Computed values

Q: What does RPBE ΔSCF on r²SCAN+rVV10 geometries give for a surface Cu atom (bonded to 9 Cu, and to Cl and Mo of the adsorbate; 0.1 Å above the adsorbate-free surface's top heavy atom; one of 2 alike) beside intact adsorbed MoCl5 on pristine copper (111) substrate (coverage 1.14 per nm²) (remark: its lab check passed, but had no case like this; may include a change of magnetic state)?
A: The Cu 2p3/2 core-level binding energy (CLBE, Fermi-level reference, aligned to one measured peak) is 932.73 eV and the copper 2p3/2 core-electron binding energy shift (ΔCEBE) from the same level in the substrate is -0.08 eV.